{"compound": "tetragonal Sc₄ZrPd₅", "space_group": "P4/mmm, no. 123", "system": "(1 1 0) surface plane, 9.1-Å-thick slab", "method": "DFT-HSE06", "remark": "doubtful: it includes the strain energy of another functional's geometry", "surface energy σ [J/m2]": 1.2}
{"compound": "monoclinic MnFeS₃", "space_group": "P2₁/m, no. 11", "method": "DFT-PBEsol", "E_form [eV per atom]": -0.6}
{"compound": "trigonal SnTe₂ (tin ditelluride)", "space_group": "P-3m1, no. 164", "system": "(0001) surface plane, 11.4-Å-thick slab", "method": "DFT-PBEsol", "work function [eV]": 4.9}
{"compound": "CoSe", "space_group": "P-3m1", "system": "As substituting for Se, 1 in 18", "method": "rVV10", "average DOS within approximately ±0.4 eV of the Fermi level [states/eV per atom]": 1.060}
{"compound": "NbWS4", "space_group": "Cm", "system": "V substituting for Nb (site 1 of 2), 1 in 6", "method": "rVV10", "average DOS within approximately ±0.4 eV of the Fermi level [states/eV per atom]": 0.323, "near-E_F spin polarization [%]": -9.11, "total spin moment m_s of the cell [μ_B]": 2.454, "maximum atom-resolved spin moment [μ_B]": 1.021}
{"compound": "trigonal HfZr₃Zn₈", "space_group": "P3m1, no. 156", "system": "neutral missing zinc atom (site 1 of 4), 36-atom cell, μ_i = μ_i(pure element)", "method": "DFT-PBEsol", "ΔE_f [eV]": 2.2}
{"compound": "rhombohedral Ta₂Nb₅Co₆", "space_group": "R-3m, no. 166", "method": "DFT-PBEsol", "single-crystal elastic constant C33 [GPa]": 397.3, "single-crystal elastic constant C44 [GPa]": 83.51, "ν_VRH": 0.303, "polycrystalline longitudinal sound velocity [km s⁻¹]": 5.907, "aggregate shear-wave velocity V_S [km s⁻¹]": 3.140, "θ_D from the mean sound velocity [K]": 434.9}
{"compound": "tetragonal W₄Pt₅Cu", "space_group": "P4/mmm, no. 123", "method": "HISS", "calculated band gap [eV]": 0.0}
{"compound": "cubic HfCrRuAl", "space_group": "F-43m, no. 216", "system": "neutral hafnium on the ruthenium site, 32-atom cell, μ_i = μ_i(pure element)", "method": "DFT-HSE06", "remark": "doubtful: it includes the strain energy of another functional's geometry", "ΔE_f [eV]": 4.0}
{"compound": "RuPt", "space_group": "P4/nmm", "system": "(110) surface, 5.7 Å film", "method": "HSEsol", "calculated band gap [eV]": 0.0}
{"compound": "orthorhombic RuNi₃Si₈", "space_group": "Fmmm, no. 69", "method": "DFT-HSE06", "average DOS within approximately ±0.4 eV of the Fermi level [states/eV per atom]": 0.172}
{"compound": "Rh4Pt", "space_group": "I4/m", "system": "(100) surface, 9.0 Å film", "method": "DFT-HSE06", "remark": "doubtful: it includes the strain energy of another functional's geometry", "surface energy σ [J/m2]": 2.6}
{"compound": "Rh2Sn", "space_group": "Pnma", "system": "(110) surface, 10.0 Å film", "method": "BEEF-vdW", "average DOS within approximately ±0.2 eV of the Fermi level [states/eV per atom]": 0.913}
{"compound": "rhombohedral Ti₄Ru", "space_group": "R-3m, no. 166", "system": "(10-10) surface plane, 5.1-Å-thick slab", "method": "DFT-PBEsol", "work function [eV]": 3.5}
{"compound": "tetragonal Zr₂Rh₂Ag", "space_group": "P4/mbm, no. 127", "system": "(1 0 0) surface plane, 7.5-Å-thick slab", "method": "DFT-r2SCAN", "average nearest-neighbour interatomic distance [Å]": 2.708, "separation of the film's two opposite outermost atomic planes [Å]": 5.853, "min. internuclear distance [Å]": 2.646}
{"compound": "Cs2PtF6", "space_group": "P-3m1", "system": "(11-20) surface, 6.2 Å film", "method": "DFT-r2SCAN", "surface energy σ [J/m2]": 0.3}